DFT results

α-Si3N4 in P31c was studied in GLLB-SC, where its directionally averaged hole effective mass (harmonic mean) equals 1.507 m_e. Within TASK, V2Se3SH2 in R3m is found to have a directionally averaged hole effective mass (harmonic mean) of 1.259 m_e. Within rVV10, C22H18O2 in P-1 (at 3 GPa) (remark: doubtful) is found to have a directionally averaged hole effective mass (harmonic mean) of 3.269 m_e. AlBiO3 in C2/m (+2% biaxial strain in the (001) plane, other dimensions held) was studied in r2SCAN+D3(BJ) (remark: doubtful), where its directionally averaged hole effective mass (harmonic mean) equals 2.140 m_e. TlSeO2F in P21/m was studied in SOGGA11, where its directionally averaged hole effective mass (harmonic mean) equals 2.073 m_e. Within GLLB-SC, Rh4Sb4SeS3 in R3 (+1.5% biaxial strain in the (0001) plane) is found to have a directionally averaged hole effective mass (harmonic mean) of 0.364 m_e. C6H14Fe2N4O4Te2 in P-1 was studied in mTASK, where its directionally averaged hole effective mass (harmonic mean) equals 2.515 m_e. C4H8N2O4 in C2/m ([100]–[010] shear strain: +2.4%) was studied in r2SCAN+D3(BJ) (remark: doubtful), where its directionally averaged hole effective mass (harmonic mean) equals 5.433 m_e. Within EV93, C4H10N2O4 in P212121 is found to have a directionally averaged hole effective mass (harmonic mean) of 5.123 m_e. Within LDA, NaTlIn2ICl3 in Pm is found to have a directionally averaged hole effective mass (harmonic mean) of 1.919 m_e. BaMgAg2As2O8 in P-3 was studied in LAK (remark: doubtful), where its directionally averaged hole effective mass (harmonic mean) equals 1.937 m_e. SrAgTeI in P4/nmm was studied in r2SCAN, where its directionally averaged hole effective mass (harmonic mean) equals 1.121 m_e. Within r2SCAN, In6WO12 in R-3 (+2.4% isotropic strain within the (10-10) plane) (remark: doubtful) is found to have a directionally averaged hole effective mass (harmonic mean) of 4.690 m_e. Within r2SCAN, K4OBr2 in I4/mmm (+2% uniaxial deformation along [110]) (remark: doubtful) is found to have a directionally averaged hole effective mass (harmonic mean) of 1.629 m_e. Within PBEsol, Mg4SnO5 in I4 is found to have a directionally averaged hole effective mass (harmonic mean) of 1.047 m_e. Sr6N2BiAs in Fm-3m (on the lattice of Sr6N2BiSb) was studied in mBJ, where its directionally averaged hole effective mass (harmonic mean) equals 0.317 m_e.